C dangling bond (backed by three Si, a C adatom over a second-layer C) near the interface of SiO2 on the polar faces of 4H-SiC (model 2), 0.4 Å into the amorphous SiO2 from interface 1, the Si face (0001) of 4H-SiC against SiO2 by hybrid DFT (HSE06) (remark: one site in one model; this method missed its lab check) => +1/0 CTL referenced to the 4H-SiC VBM 2.53 eV